[DFT-PBE] AlIn3Sb3N in R3m, rhombohedral: cell volume per atom = 28 Å^3/atom
[DFT-HSE06] ordered Mg0.5Zn0.5S0.5Se0.5 in P3m1, trigonal, Fe_Zn (site 3 of 4), x_Fe = 25%: computed max. energy gap near E_F = 0.430 eV, computed electronic gap between occupied and empty levels = 0.000 eV, total spin moment m_s of the cell = 4 μ_B, largest local magnetic moment (spin contribution) = 3.556 μ_B
[SevenNet-l3i5 (machine-learned potential)] Sc2InAl2N5 in C2/m, (100) surface, 17.6 Å film: γ_surf = 2.1 J/m^2
[r2SCAN+rVV10] Sn2SSe in Pmn21, Cl substituting for S, 1 in 8: unit-cell edge length a = 4.024 Å, lattice parameter b = 11.45 Å, c-axis length = 4.505 Å, avg. dopant–NN distance (3 neighbors) = 2.908 Å, relative change in mean atomic volume = -0.151 %
[DFT-PBE] SnGe4Si(100) surface in Imm2, orthorhombic, H-passivated thin film, t = 4.1 Å: VBM depth below vacuum = 4.9 eV
[PBE+D3(BJ)] ordered W0.25Mo0.75S2 in P-6m2, hexagonal, Li_i[0], cell size N_atoms = 48: maximum atomic displacement in the host lattice = 1.390 Å
[DFT-PBEsol] Ti2Pt2AlP in R3m, rhombohedral, Co_Pt (next to 1 Al, 3 P and 4 Ti), 1 out of 8: substitution energy = 0.6 eV
[DFT (LDA)] SnSO4 in Pnma, orthorhombic, free-standing 2D crystal, 1 ML: computed band gap E_g = 4.4 eV
[DFT-PBE] CuNbO3(11-20) surface in R-3c, rhombohedral, slab thickness = 7.7 Å: electron affinity χ = 4.7 eV
[DFT-PBE] KRbMn2F6 in Fm-3m (remark: not the ground state): formation energy = -2.6 eV atom⁻¹
[DFT-PBE] ordered Ga0.5Al0.5P(11-20) surface in P3m1, trigonal, slab thickness = 3.9 Å: γ_surf = 0.6 J/m^2
[DFT-PBEsol] AuFeTe2(10-10) surface in P-3m1, trigonal, slab thickness = 7.2 Å (remark: doubtful): E_vac − E_F = 4.8 eV
[DFT-PBE] ordered Si0.5Ge0.5 in Pmm2, orthorhombic, Bi_Ge (next to 4 Si), 1 out of 16: unit-cell edge length a = 3.988 Å, lattice parameter b = 8.005 Å, c-axis length = 5.662 Å, avg. dopant–NN distance (4 neighbors) = 2.689 Å, relative change in mean atomic volume = 2.301 %
[DFT-PBE] AlN in F-43m, (110) surface, 6.2 Å film: electron affinity χ = 3.3 eV [observed: AlN (wurtzite, P63mc): electron affinity 1.9 eV (298 K)]
[PET-OMat-S (machine-learned potential)] NiPt in C2/m, monoclinic: cell volume per atom = 13 Å^3/atom
[DFT-r2SCAN] PdNi3Si4 in P21/m, (010) surface, 8.5 Å film: E_vac − E_F = 4.8 eV
[DFT-r2SCAN] Ta2O5 in Cmmm, orthorhombic: computed band gap E_g = 2.6 eV [observed: Ta2O5 (phase not stated): band gap 4.2 eV (300 K)]
[DFT (LDA)] ordered Zr0.5Ti0.5N in P4/mmm, tetragonal, V_N[0] (next to 2 Ti and 4 Zr), cell size N_atoms = 32: mean outward relaxation of the nearest neighbours around the defect = 0.055 Å, maximum atomic displacement in the host lattice = 0.116 Å
[HSEsol] PdPtS2 in P2/m, (100) surface, 15.3 Å film (remark: doubtful: the step to a band edge, which was taken from another method's bands, may not hold here): computed band gap E_g = 1.1 eV
[revPBE] ordered Hf0.5Zr0.5N in Pmma, orthorhombic (remark: doubtful: it includes the strain energy of another functional's geometry): formation energy = -1.5 eV atom⁻¹
[DFT-PBEsol] B5NP4 in Cm, monoclinic, V_B[0] (site 3 of 5), cell size N_atoms = 30: mean outward relaxation of the nearest neighbours around the defect = 0.169 Å, maximum atomic displacement in the host lattice = 0.405 Å
[DFT-PBEsol] PtNiSi2(100) surface in Pmn2_1, orthorhombic, slab thickness = 7.0 Å: γ_surf = 1.9 J/m^2
[DFT-PBEsol] ordered MgSn0.5Si0.5N2 in I-4, tetragonal (remark: without LO-TO splitting): highest optical phonon frequency at Γ = 767 cm-1
[DFT-HSE06] ordered Hf0.5Ti0.5O2(010) surface in P2_1/m, monoclinic, slab thickness = 7.7 Å: computed band gap E_g = 5.5 eV [observed: Hf0.5Ti0.5O2 (orthorhombic, Pbcn): optical gap 3.42 eV (film, annealed, indirect allowed transition, XPS Hf:Ti 0.38:0.62, optical absorption)]
[rev-vdW-DF2] orthorhombic GeS in Pnma, orthorhombic, free-standing 2D crystal, 1 ML: formation energy = -0.3 eV atom⁻¹
[DFT-PBE] GeBiInTe4, free-standing 2D crystal, +1% in-plane biaxial strain: computed max. energy gap near E_F = 0.498 eV, computed electronic gap between occupied and empty levels = 0.498 eV
[r2SCAN+rVV10] TaSiAs(100) surface in P4/nmm, tetragonal, slab thickness = 8.7 Å (remark: doubtful: it includes the strain energy of another functional's geometry): γ_surf = 2.3 J/m^2
[DFT-PBE] FeMoSi2 in P21, (001) surface, 14.0 Å film (remark: doubtful): E_vac − E_F = 3.6 eV
[PBE+D3(BJ)] Cd2TeSe in Cm (remark: doubtful: it includes the strain energy of another functional's geometry): formation energy = -0.4 eV atom⁻¹
[SCAN] ordered AlAs0.5Sb0.5(11-20) surface in R3m, rhombohedral, slab thickness = 4.2 Å: VBM depth below vacuum = 5.6 eV
[DFT-PBEsol] CoCuAl in F-43m, cubic: minimum optical phonon frequency ω_min at the Γ point (imaginary modes negative) = 208.6 cm-1
[DFT-PBE] HfSi5N8 in Pm, monoclinic, Ga_Si (site 5 of 5), 1 out of 15: substitution energy = 3.4 eV